Computed values

- tetragonal MgF$_{2}$(100)/rhombohedral LaAlO$_{3}$(11$\bar{2}$0): r2SCAN+rVV10 work per unit area to separate the interface into two free surfaces 1.85 J/m^2, shortest interatomic distance across the interface 1.93 Å, potential step due to the interface dipole 0.72 eV
- monoclinic MoTe$_{2}$(001)/tetragonal Sr$_{4}$P$_{2}$O(001): r2SCAN+rVV10 shortest interatomic distance across the interface 3.24 Å, potential step due to the interface dipole 1.32 eV
- tetragonal MnO$_{2}$(110) with a monoclinic Li$_{3}$TaO$_{4}$(001) overlayer: r2SCAN+rVV10 with HSE06 band edges barrier height for holes going from Li$_{3}$TaO$_{4}$ to MnO$_{2}$ -0.71 eV, barrier height for electrons going from MnO$_{2}$ to Li$_{3}$TaO$_{4}$ 3.67 eV
- I-42d MgGeP2(110) on I-42d AgGaSe2(110): r2SCAN+rVV10 with HSE06 band edges (remark: not checked against measurements) barrier height for holes going from MgGeP$_{2}$ to AgGaSe$_{2}$ -0.18 eV, barrier height for electrons going from AgGaSe$_{2}$ to MgGeP$_{2}$ 0.52 eV
- rhombohedral Sb$_{2}$Te$_{3}$(0001)/antifluorite Na$_{2}$Te(111): r2SCAN+rVV10 work per unit area to separate the interface into two free surfaces 0.25 J/m^2, shortest interatomic distance across the interface 3.22 Å, potential step due to the interface dipole 0.54 eV
- P63/mmc Ta2AlC(0001) on Pmc21 InGaN2(100) [wurtzite (11-20)]: r2SCAN+rVV10 shortest interatomic distance across the interface 2.00 Å, potential step due to the interface dipole 1.49 eV
- CuZn(110) on BaO(001) (rock salt structure): r2SCAN+rVV10 (remark: this method failed a lab check: a work of adhesion's change between two substrates) reversible work per unit area to separate the interface into two free surfaces 0.79 J/m^2, work of adhesion (lesser of the work of separation and twice the metal surface energy) 0.79 J/m^2, equilibrium contact angle 121 °
- CsCl-type YAg(100)/tetragonal BaTiO$_{3}$(100): r2SCAN+rVV10 with HSE06 band edges (remark: this method failed a lab check: a barrier's change between two metals on one substrate) Schottky barrier to the conduction band 0.06 eV, Schottky barrier to the valence band 3.23 eV
- CdSe0.625Te0.375/CdSe on MgS0.3125Te0.6875(001): HSE06 + spin-orbit coupling barrier height for electrons going from CdSe$_{0.625}$Te$_{0.375}$ to CdSe -0.180 eV, barrier height for holes going from CdSe$_{0.625}$Te$_{0.375}$ to CdSe 0.390 eV, calculated band gap of CdSe$_{0.625}$Te$_{0.375}$ 1.118 eV, calculated band gap of CdSe 1.328 eV
- In$_{0.6875}$Ga$_{0.3125}$As/In$_{0.5}$Ga$_{0.5}$As heterojunction (substrate: InP(001)): HSE06 + spin-orbit coupling barrier height for electrons going from In$_{0.6875}$Ga$_{0.3125}$As to In$_{0.5}$Ga$_{0.5}$As 0.124 eV, barrier height for holes going from In$_{0.6875}$Ga$_{0.3125}$As to In$_{0.5}$Ga$_{0.5}$As 0.051 eV, calculated band gap of In$_{0.6875}$Ga$_{0.3125}$As 0.477 eV, calculated band gap of In$_{0.5}$Ga$_{0.5}$As 0.652 eV
- ScIn$_{3}$/Ga$_{2}$AsSb(110) contact: r2SCAN interface energy per unit area -0.02 J/m^2
- cubic BaF$_{2}$(111)/face-centered cubic Pd(111): r2SCAN+rVV10 (remark: this method missed its lab check) high-frequency relative permittivity ε$_{∞}$ of the film normal to the interface 2.30
- Sn(100)/fluorite-structured CaF$_{2}$(110) stack: r2SCAN+rVV10 (remark: this method failed a lab check: a work of adhesion's change between two substrates) reversible work per unit area to separate the interface into two free surfaces 0.34 J/m^2, work of adhesion (lesser of the work of separation and twice the metal surface energy) 0.34 J/m^2, equilibrium contact angle 115 °
- tetragonal Ti$_{5}$Si$_{4}$(100)/monoclinic TaON(11$\bar{1}$): r2SCAN+rVV10 shortest interatomic distance across the interface 1.87 Å, potential step due to the interface dipole -0.96 eV
- rhombohedral LaAlO$_{3}$(11$\bar{2}$0) with a cubic InAs(110) overlayer: r2SCAN+rVV10 with HSE06 band edges barrier height for holes going from InAs to LaAlO$_{3}$ 2.92 eV, barrier height for electrons going from LaAlO$_{3}$ to InAs -2.03 eV
- IrSn on GaN(000-1): r2SCAN interface energy per unit area 1.44 J/m^2
- cubic AuZn(110)/M'-type GdTaO$_{4}$(010): r2SCAN+rVV10 with HSE06 band edges (remark: this method failed a lab check: a barrier's change between two metals on one substrate; 4f levels left out) Schottky barrier to the conduction band 1.16 eV, Schottky barrier to the valence band 4.45 eV
- P63/mmc MoTe2(0001) on R-3m NaTmS2(0001): r2SCAN+rVV10 with HSE06 band edges (remark: 4f levels left out) barrier height for holes going from MoTe$_{2}$ to NaTmS$_{2}$ -0.49 eV, barrier height for electrons going from NaTmS$_{2}$ to MoTe$_{2}$ -2.45 eV
- Sn_Si substitutional impurity at the CoSi$_{2}$(001)∥Si(001) interface, half-monolayer Co structure, 1.69·10¹⁴ at./cm²: HSE06 (remark: the contact is strongly strained; an idealized interface; the same calculation in r2SCAN failed its lab check) total energy with the impurity replacing Si in the interior of Si minus that with it at the main interface site 0.34 eV, dopant energy on the Si lattice site in the third Si atomic layer from the interface, relative to the primary interface site 0.22 eV, E(Si site, 2nd CoSi$_{2}$ atomic layer) − E(main interface site) -0.02 eV, energy difference ΔE (Si site in the bulk-like region of CoSi$_{2}$ minus main interfacial site) 1.15 eV
- amorphous HfO$_{2}$/AlZr interface: r2SCAN with HSE06 band edges (remark: a learned potential made the glass; doubtful) Schottky barrier to the valence band 4.405 eV
- trigonal Mg$_{4}$Ta$_{2}$O$_{9}$(0001)/hexagonal WSe$_{2}$(0001): r2SCAN+rVV10 work per unit area to separate the interface into two free surfaces 0.43 J/m^2, shortest interatomic distance across the interface 2.82 Å, potential step due to the interface dipole 0.00 eV
- Pm-3m TmIn3(110) on P-3m1 Sm2O2S(01-11): r2SCAN+rVV10 (remark: this method failed a lab check: work of separation) work per unit area to separate the interface into two free surfaces 1.26 J/m^2
- tetragonal ZrS(001)/SiO$_{2}$(001) (P4$_{1}$2$_{1}$2): r2SCAN+rVV10 shortest interatomic distance across the interface 2.22 Å, potential step due to the interface dipole -2.12 eV
- P63/mmc Nb2GaC(0001) on R-3m KSmS2(0001): r2SCAN+rVV10 with HSE06 band edges (remark: this method failed a lab check: a barrier's change between two metals on one substrate; 4f levels left out) Schottky barrier to the conduction band 2.81 eV, Schottky barrier to the valence band 0.28 eV
- Re$_{2}$P/Si(111) contact: r2SCAN with HSE06 band edges (remark: this method failed its lab check) Schottky barrier to the conduction band 0.44 eV, Schottky barrier to the valence band 0.68 eV
- Si(111)/NiSi$_{2}$(111) heterointerface of type B with Al atoms occupying Si sites, 1.95·10¹⁴ at./cm²: r2SCAN (remark: the Fermi level reaches a band edge; an idealized interface; this method failed its lab check) ΔSBH for electrons (doped − undoped) 0.05 eV
- NbSi2 on ZnTe(110): r2SCAN with HSE06 band edges (remark: this method failed a lab check: a barrier's change between two contacts on one III–V crystal; this method failed a lab check: a barrier's change between two nitrides or other such compounds on Si or Ge) Schottky barrier to the conduction band 1.06 eV, Schottky barrier to the valence band 0.90 eV
- cubic InAs(110)/orthorhombic InOF(101): r2SCAN+rVV10 work per unit area to separate the interface into two free surfaces 0.87 J/m^2, shortest interatomic distance across the interface 2.17 Å, potential step due to the interface dipole -0.16 eV
- Hf/InAs(100) contact: r2SCAN interface energy per unit area -0.60 J/m^2
- cubic TiC(100)/cubic Si(100): r2SCAN+rVV10 with HSE06 band edges (remark: this method failed a lab check: a barrier's change between two metals on one substrate) Schottky barrier to the conduction band 0.43 eV, Schottky barrier to the valence band 0.69 eV
- cubic MgRh$_{2}$O$_{4}$(110)/tetragonal InGaAs$_{2}$(100) [zincblende (110)]: r2SCAN+rVV10 work per unit area to separate the interface into two free surfaces 2.06 J/m^2, shortest interatomic distance across the interface 1.93 Å, potential step due to the interface dipole -0.03 eV
- Pt$_{2}$Si/BAs(001) contact: r2SCAN with HSE06 band edges (remark: this method failed a lab check: a barrier's change between two contacts on one III–V crystal; this method failed a lab check: a barrier's change between two nitrides or other such compounds on Si or Ge) Schottky barrier to the conduction band 1.31 eV, Schottky barrier to the valence band 0.45 eV